First-principles data

- a-InGaZnO (In:Ga:Zn = 2:1:1), O atom (bonded to 3 In and 1 Zn; 3.81 Å from the defect) at interstitial H (charge -1; as a hydroxyl; nearest metals Ga at 2.2 Å, Zn at 2.3 Å, In at 2.4 Å, In at 3.0 Å and In at 3.0 Å): DFT (r2SCAN) (remark: such values missed their lab check; a learned potential made the glass; it may ionize in a larger cell; metals trap two of the electrons, and in HSE06 such forms are almost never as stable as charge +1) quadrupole coupling C_Q of ¹⁷O -3.44 MHz, field-gradient asymmetry η 0.14